Computed values

At the DFT-r2SCAN level, the (100) surface of RhGe (Pnma) (8.5 Å film) (remark: doubtful: it includes the strain energy of another functional's geometry) shows a γ_surf of 2.17 J m⁻².

According to SevenNet-0 (machine-learned potential), the (110) surface of MnNiAs (F-43m) (8.0 Å film) has a γ_surf of 1.15 J m⁻².

At the DFT-r2SCAN level, the (010) surface of monoclinic NaOH (P21/m) (10.1 Å film) shows a γ_surf of 0.51 J m⁻².

According to MACE-MPA-0 (machine-learned potential), the MgHg4S5(1 0 0) surface (#119) (d_slab = 4.1 Å) has a γ_surf of 0.16 J m⁻².